DFT results

Crystal & Space group & Case & Theory & Remark & Result \\
\hline
CoRuWTe6 & C2/m & - & r2SCAN+rVV10 & - & formation energy -0.14 eV/atom \\
TaPt2 & Cmcm, orthorhombic & - & r2SCAN & - & density 19.94 g/cm³; cohesive energy 7.12 eV/atom; states at Fermi level 0.426 per eV per atom \\
Cu2ZnMn(AsO4)2 & C2/m, monoclinic & start: HSE06 & G0W0@HSE06 & - & band gap by G0W0 from HSE06 1.99 eV; least direct gap within one spin by G0W0 from HSE06 2.15 eV; splitting of the conduction edge between the spins by G0W0 from HSE06 0.00 eV; splitting of the valence edge between the spins by G0W0 from HSE06 0.00 eV \\
Ni4CoGeO8 & F-43m, cubic & - & HSE06 & - & theoretical least direct gap 1.72 eV; density 5.93 g/cm³; energy above competing phases 36 meV/atom \\
CaMn(PO4)2 & C2/m, monoclinic & - & r2SCAN+U & - & formation energy -2.59 eV/atom \\
NaSrNbVO6 & I4122 & - & r2SCAN & the magnetic order is undecided & lead of parallel spins over the best other order 3 meV per magnetic atom \\
NbV3Cr4Al4 & P-3m1 & double counting: fixed, bands: r2scan, kelvin: 600 & r2SCAN+DMFT at 600 K with a fixed double counting & - & magnetic ions' share of the states at the poorer edge of the gap by DMFT, taken as 0 if there is no gap or a wide band sets it 0.00 % \\
AcAgOSe & P4/nmm, tetragonal & - & r2SCAN & - & bulk modulus 69 GPa \\
Fe2GaCrO6 & Pna21, orthorhombic & - & r2SCAN+U & - & theoretical least direct gap 2.42 eV \\
iron telluride & Cmme, orthorhombic & - & r2SCAN+rVV10 & - & formation energy -0.10 eV/atom \\
CoPd4Zn3 & I4/mmm, tetragonal & - & r2SCAN & - & volume 13.8 Å³/atom \\
LiWO2 & C2/c, monoclinic & - & r2SCAN+U & - & magnetic moment 0.00 μB/atom \\